compound & space group & system & theory & remark & result \\
\hline
amorphous In-Ga-Zn oxide (In:Ga:Zn = 4:1:1) & - & Zn atom (bonded to 5 O at 1.94 to 2.19 Å), defect-free, quenched sample 2 & LAK on r2SCAN geometries & such values missed their lab check; a learned potential made the glass & ⁶⁷Zn NMR quadrupolar coupling parameter C_Q 31.0 MHz \\
reaction Rh(acac)2* → Rh(acac)* + acac* on Si-terminated MnP-type RhSi(011) (axes b < a < c) & - & acac: acetylacetonate & RPBE//rev-vdW-DF2 & this method puts whole depositions too far uphill & reaction energy E_rxn, non-interacting separate adsorbates -0.27 eV \\
amorphous In2O3 & - & metal with a share of the trapped electrons at interstitial H (charge -1; with two electrons trapped on metals) & r2SCAN ΔSCF & not checked against measurements; a learned potential made the glass; most sites may ionize in a larger cell; some sites aren't minima in HSE06; most sites include a lasting rearrangement of the glass; most sites are probably less stable than at charge +1 & 1σ width of the In 3d core-level shift (CLS) distribution for the 29 sites where that species is In 0.21 eV \\
cubic Ru & Fm3̄m & Al substituting for Ru at the (111) coherent twin boundary & r2SCAN meta-GGA & - & Bader charge on Al at the site closest to the fault plane 2.03 e; shortest interatomic distance from Al at the site adjacent to the fault plane (closest site) 2.678 Å; Bader charge of Al far from the fault 1.94 e; Al nearest-neighbour distance far from the fault plane 2.716 Å; V_rel (far from the fault) 1.1 Å^3 \\
4H-SiC & - & vacancy-N pair (VC–NC), 4H polytype, charge +1, on the C site with 4 Si at 1.89 Å and the C site with 4 Si at 1.88 to 1.90 Å, atom: C with 4 Si at 1.88 to 1.97 Å, 2.9 Å from the defect & PBEsol ΔSCF on r2SCAN geometries & such values missed their lab check & ΔE_B(C 1s) relative to the same site in the perfect lattice 0.75 eV; C 1s core-level shift with respect to the site-averaged pristine bulk value 0.78 eV \\
melt-quenched amorphous InGaZnO₄ (quench rate 270 K/ps) & - & H atom (of a hydroxyl; nearest O at 0.967 and 2.45 Å; its O has Ga at 1.94 Å (which has 5 O), Zn at 2.05 Å (5 O)) at interstitial H (charge -1; as a hydroxyl; nearest metals Zn at 2.4 Å, Ga at 2.4 Å, Ga at 2.8 Å, Ga at 3.4 Å and Ga at 3.6 Å) & HSE06 on r2SCAN geometries & such values missed their lab check, which had only other elements; a learned potential made the glass; metals trap two of the electrons, and in HSE06 such forms are almost never as stable as charge +1; includes a lasting rearrangement of the glass & ²H quadrupole coupling C_Q (eQV_zz/h) 0.300 MHz; EFG asymmetry parameter η 0.05 \\
CuAu-I Ga₀.₅Al₀.₅As & - & In on the Ga site (InGa), ordered alloy, chemical potentials referenced to the elemental phases & r2SCAN with HSE06 band edges & not checked against measurements & defect formation enthalpy with the Fermi energy at midgap 0.24 eV; stable charge state q at midgap E_F 0.00 e \\
gas-phase dissociation Ru(dmbd)(CO)2 → Ru(CO)2 + dmbd & - & dmbd: 2,3-dimethylbutadiene & ωB97M-V//ωB97X-D3(BJ) & not checked against measurements & ΔE_diss(0 K) 2.75 eV \\
an isolated pair of neutral As and Rh atoms & - & lowest electronic state found & scalar-relativistic r2SCAN & - & E(next) − E(lowest) for the electron configurations found at R = 1.6 Å 0.44 eV; E(next) − E(lowest) for the electron configurations found at R = 1.8 Å 0.31 eV; E(next) − E(lowest) for the electron configurations found at R = 2 Å 0.08 eV \\
stepped Si(001)-2x1:H surface, SB steps, rebonded edge structure & - & reaction BH3(g) + H* → BH2* + H2(g) (exchange with a surface group; the two bonds swap partners) at a surface Si atom that is rebonded to a step, 4.73 nm² simulation cell & RPBE//r2SCAN+rVV10 & not checked against measurements & ΔE_ads before reaction (negative if bound) -0.49 eV \\
Cl atom loss from gaseous CF₂ClBr to form CF₂Br & - & - & B2GP-PLYP-D3(BJ)//ωB97X-D3(BJ) & not checked against measurements & ΔE_diss(0 K) 3.31 eV \\
amorphous SiN:H network in which H makes up 20% of the atoms (Si₄₄N₆₂H₂₆ cell) & - & reaction Si-N + H2O → Si-OH + H-N of one molecule with one Si-N bond, one site picked for a low TS, d(Si–N) = 1.74 Å, CN(attacked Si) = 4 N, CN(leaving N) = 1 H + 2 Si, angles to the bond at N = 115°, 124° & PBE0-D3(BJ) on r2SCAN+rVV10 geometries & the glass is a bond-switching model & calculated band gap at Γ of the host cell before the molecule is added 6.19 eV; calculated Γ-point band gap of the supercell in the pre-reaction complex 5.90 eV \\